{"formula": "Zn₂TaLi₃As₄", "sg": "I4̄2m", "xc": "HSEsol", "theoretical least direct gap [eV]": 0.84, "theoretical band gap with spin-orbit coupling [eV]": 0.69, "density [g/cm³]": 5.30, "energy above competing phases [meV/atom]": 212}
{"formula": "Cd4SbP3", "sg": "Pc", "xc": "r2SCAN+rVV10", "magnetic moment [μB per atom]": 0.00}
{"formula": "Ti₂ScLiO₆", "sg": "R3̄", "xc": "PBE0", "magnetic moment [μB per atom]": 0.00}
{"formula": "Mg₃SiB₂O₁₂C₂", "sg": "C2", "xc": "r2SCAN+rVV10", "formation energy [eV per atom]": -2.43}
{"formula": "In₂Po₂O₇", "sg": "Fd3̄m", "xc": "r2SCANh", "theoretical least direct gap [eV]": 2.89, "theoretical band gap with spin-orbit coupling [eV]": 2.49, "density [g/cm³]": 8.62, "energy above competing phases [meV/atom]": 165}
{"formula": "Ir3Ge2Te", "sg": "P21/m", "xc": "Meep, on r2SCAN", "contrast of the mask's dense lines [%]": 95.3, "mask's difference in best focus between two pitches [nm]": 5.9}
{"formula": "Au₂MgO₄", "sg": "I4₁/a", "xc": "r2SCANh", "theoretical least direct gap [eV]": 2.72, "theoretical band gap with spin-orbit coupling [eV]": 2.55, "density [g/cm³]": 9.73, "energy above competing phases [meV/atom]": 13}
{"formula": "Fe₄TbAs₃", "sg": "C2/m", "xc": "r²SCAN", "remark": "4f moments left out", "magnetic moment [μB per atom]": 0.00}